Simulation summary

| Crystal | System | Functional | Remark | Core-level F 1s binding-energy shift (relative to F bonded to Ti in gaseous TiF4) [eV] |
|---|---|---|---|---|
| a-HfO$_{2}$ (6.7 OH/nm²) | F atom (bonded to Ti, and to Hf of the surface) of intact adsorbed TiF4, coverage = 0.84/nm2 | HSE06 ΔSCF on r2SCAN+rVV10 geometries | not checked against measurements; one small patch, and a learned potential made the glass; partly dissociated, with a bond stretched by over 18%; a bond of the surface opens | -3.07 |